Compound, Space group, Theory, Remark, Enthalpy of formation [eV atom⁻¹]
AlW8, I4/mmm, MACE-MPA-0 (machine-learned potential), -, 0.0
V2S5, Pmmn, DFT-r2SCAN, doubtful: it includes the strain energy of another functional's geometry, -0.6
Pd2Fe5Mn, No. 139, LAK, doubtful: it includes the strain energy of another functional's geometry, 0.1
Ga7PAs4Sb2, No. 160, BEEF-vdW, -, -0.3
NbCo2Pt, Fm-3m, DFT-r2SCAN, -, -0.2
BiNaRb2, No. 194, BEEF-vdW, -, -0.4
Ir3Ge, No. 221, DFT-HSE06, -, 0.0
RhAgPtNiAl4, Pmmm, DFT-r2SCAN, doubtful: it includes the strain energy of another functional's geometry, -0.7
Pb2LaNbO6, C2/m, DFT-r2SCAN, -, -2.5
MgNb4C2As, No. 187, RPA@r2SCAN, -, -0.5
Ba4SbO6, No. 167, DFT-HSE06, -, -2.2
InCu2BSe4, No. 40, revTPSS, doubtful: it includes the strain energy of another functional's geometry, -0.1
Ag3ClI2, Imm2, DFT-HSE06, doubtful: it includes the strain energy of another functional's geometry, -0.5
GaSnAgF6, No. 143, r2SCAN+rVV10, -, -2.4
BiSr2I, No. 166, PET-OMat-S (machine-learned potential), -, -1.3
ScCdMgN, No. 160, DFT-PBEsol, -, -0.2